Calculated properties

formula  symmetry  system  theory  remark  change in relaxed work of separation per Cu atom (bulk-to-surface segregation energy, negative if embrittling) [eV]  relaxed (W_sep − W_sep,pure)/W_sep,pure [%]  relaxed work of separation W_sep (both surfaces combined) [J m-2]
CoSi2  Fm-3m  cleavage through a sheet of Cu on Co sites in the (111) plane, fluorite-type structure, 2.05 Cu per nm² or 1 per 4 primitive cells of the plane, neutral cell, cut between atomic planes 1.53 Å apart, with Si outermost on both sides  RPBE on rescaled r2SCAN geometries  not checked against measurements  -0.42  -5.1  2.49